Simulation summary

[r²SCAN on r²SCAN+rVV10 geometries] carbon-doped 2H-MoSe2 (P63/mmc) at a doping level of 6.7×10²⁰ atoms/cm³ (2.08% Se-site substitution), layered bulk, periodic dopants (q = 0), undoped r2SCAN+rVV10 cell, w/o SOC (remark: not checked against measurements): shift of the valence band edge on doping (aligned at the host's cores) = -0.141 eV, spectral weight kept by the valence band edge = 79 %, share of the valence band edge on C = 3.0 %, shift of the conduction band edge on doping (aligned at the host's cores) = -0.004 eV, spectral weight kept by the conduction band edge = 91 %, share of the conduction band edge on C = 1.4 %
[r²SCAN molecular dynamics] α-quartz SiO2(0001) with 9.7 geminal silanols per nm², after adding 2.8 HF per nm², one impact of a neutral 25 eV Ar atom, incident along the normal, on a line that passes 1.49 Å from H 2.4 Å above the top and 1.65 Å from O 1.6 Å above the top, slab at 0 K (remark: not checked against measurements; a longer run might end differently; one trajectory, not a mean): number of the slab's bonds left broken (between the atoms that remain, after relaxing) = 0.00, number of new bonds in the slab (between the atoms that remain, after relaxing) = 0.00
[HISS] H-decorated In_Si near the interface of SiO2 on Si(001), interface model 3, 3.4 Å from interface 1 on the Si side (remark: one site in one model; one charge is only metastable; the passivant doesn't stay bonded at the defect; its rebonding leaves an atom further out short of a bond; its depth differs with its charge; the same calculation in HSE06 missed its lab check): transition level above valence band of Si (0/-1) = 2.03 eV, transition level above valence band of Si (0/-2) = 1.74 eV, transition level above valence band of Si (-1/-2) = 1.44 eV
[G0W0@ωB97X-D3(BJ)//ωB97X-D3(BJ)] gaseous RhCp(py), name: (cyclopentadienyl)(pyridine)rhodium (remark: not checked against measurements): binding energy of occupied level 13 (counted from the highest, with levels of like energy grouped) = 14.2 eV, binding energy of occupied level 14 (counted from the highest, with levels of like energy grouped) = 15.2 eV, binding energy of occupied level 15 (counted from the highest, with levels of like energy grouped) = 16.3 eV, binding energy of occupied level 16 (counted from the highest, with levels of like energy grouped) = 17.3 eV, binding energy of occupied level 17 (counted from the highest, with levels of like energy grouped) = 17.7 eV, binding energy of occupied level 18 (counted from the highest, with levels of like energy grouped) = 18.1 eV
[r²SCAN] Ga2O3 in C2/m, cleavage on the (111) plane, β-gallia-type structure, axes b < c < a, β = 104°, cut between atomic planes 1.16 Å apart, with O outermost on both sides: traction (at a rigid opening of 0.15 Å) = 22.7 GPa, traction (at a rigid opening of 0.3 Å) = 32.0 GPa, traction (at a rigid opening of 0.45 Å) = 33.6 GPa, traction (at a rigid opening of 0.6 Å) = 31.5 GPa, traction (at a rigid opening of 0.8 Å) = 26.4 GPa, traction (at a rigid opening of 1.05 Å) = 19.8 GPa
[detailed balance with unit sticking on rev-vdW-DF2] CH3C(CH2)OH adsorbate on W(110) (remark: this method missed its lab check on binding energies): log10 of the desorption rate constant in s⁻¹ (200 °C) = -3.5, log10 of the desorption rate constant in s⁻¹ (300 °C) = 0.3, log10 of the desorption rate constant in s⁻¹ (400 °C) = 2.9
[r²SCAN] monoclinic HfO2 in P2_1/c, #14, H_i–Nb_Hf complex, most stable configuration of each charge state (remark: not checked against measurements): relaxation volume (charge -1, Fermi level at the valence band top) = 2.4 Å³, relaxation volume (charge -1, Fermi level at the conduction band bottom) = 1.5 Å³
[RPBE//rev-vdW-DF2] reaction Ir(EtCp)(cod)* → Ir(cyclo[CCH2CH2CHCHCH2CH2CH])(EtCp)* + H* on Ir(100), cod: 1,5-cyclooctadiene: energy of the transition state relative to the gas-phase reactant = 1.07 eV
[RPBE on rescaled rev-vdW-DF2 geometries] atomic P on the Rh(100) surface, 1.7 P atoms/nm², most stable site (remark: the same calculation in rev-vdW-DF2 missed its lab check on pure metals): adsorption energy (P taken from gaseous PH3 minus 3/2 H2, negative if exothermic) = -2.50 eV
[r²SCAN with HSE06 band edges] InAl3P4 in P-43m, #215, Re_In defect, alloy with ordered site occupancies, growth conditions best suited to forming the defect, μ_Re − μ_Re(elemental) = -0.13 eV, μ_In − μ_In(elemental) = -0.1 eV (remark: not checked against measurements): formation energy with Fermi level in mid gap = 2.72 eV
[HSE06 on r²SCAN geometries] amorphous In-Ga-Zn oxide (In:Ga:Zn = 1:2:1), O atom (bonded to 1 In, 1 Ga and 2 Zn; 2.36 Å from the defect) at an O vacancy holding one H (charge -1; as H on metal; the missing O was bonded to 1 In, 1 Ga and 1 Zn; nearest metals Ga at 1.6 Å, Zn at 1.7 Å, In at 2.5 Å, Zn at 3.2 Å and Ga at 3.2 Å) (remark: such values missed their lab check; a learned potential made the glass; metals trap two of the electrons, and in HSE06 such forms are almost never as stable as charge +1; the sign means little, as η is near 1): quadrupole coupling C_Q of ¹⁷O = -1.85 MHz
[HSE06 ΔSCF] pseudomorphic Al0.25Ga0.75N on GaN(0001), N atom (bonded to 1 H at 1.00 Å and 3 Ga at 1.95 Å; bonded to the added H; 1.2 Å into the Al0.25Ga0.75N from the interface at the Ga face (0001) of GaN) at interstitial H (charge +1; 0.2 Å into the Al0.25Ga0.75N from the interface at the Ga face (0001) of GaN) in a stack (remark: atoms' shifts narrowly missed their lab check; one small model of the interface; the alloy is an ordered stand-in; includes this model's interface dipole): core-level N 1s binding-energy shift (relative to the mean line inside the GaN without the defect) = 1.29 eV
[r²SCAN] amorphous In-Zn mixed oxide with a molar In-to-Zn ratio of 5:1, Zn atom (bonded to 4 O; 3.38 Å from the defect) at interstitial H (charge -1; as H on metal; nearest metals In at 1.7 Å, In at 1.8 Å, In at 2.7 Å, Zn at 3.4 Å and Zn at 3.6 Å) (remark: not checked against measurements; a learned potential made the glass; usually not the lowest form at this charge; without the cell's charged background, about 0.2 eV higher per unit of positive charge; with the core hole its sign may differ): initial-state Zn 1s binding-energy shift (relative to its element's mean in the defect-free film) = 0.15 eV, initial-state Zn 1s binding-energy shift (relative to the same atom without the defect) = 0.13 eV
[RPBE on rescaled r²SCAN geometries] Ti in P6_3/mmc, #194, self-supporting film (orientation (0001), thickness 2.32 nm), number of atomic layers N = 10 (remark: functionals differ widely on its moments): density of states at the Fermi level = 1.07 states/(eV atom)
[HSE06 ΔSCF] SiO2-covered Ge(001), O atom (bonded to 1 P at 1.61 Å and 1 Si at 1.64 Å with an angle of 140°; bonded to the added P; 0.8 Å into the amorphous SiO2 from the interface) at a Ge dangling bond (backed by two Ge and one O) with P in place of the Ge (charge 0; 0.6 Å into the Ge from the interface) in a stack (remark: atoms' shifts narrowly missed their lab check; one small model of the interface): core-level O 1s binding-energy shift (relative to the mean line inside the amorphous SiO2 without the defect) = -0.40 eV
[r²SCAN] W diffusion along the coincidence interface of Cu(111) with β-Si3N4(0001), matched at 9:1 surface cells, rotated by 0°, Si3N4 strained by -0.3% and -0.3% (remark: this method missed its lab check; an idealized interface): segregation energy from its most stable site in bulk Cu (negative if bound) = -0.59 eV